First-principles data

Ca2 O18 Ra1 Sn3 Te3 (P312) by DFT-HSE06 -> calculated lowest direct bandgap 4.67 eV
Sc2In2N (R-3m) by phonons alone in r2SCAN, at 300 K -> electron MFP at 300 K (r²SCAN, incl. SOC correction if any) 6.6 nm, resistivity due to electron-phonon scattering at 300 K 21.91 μΩ-cm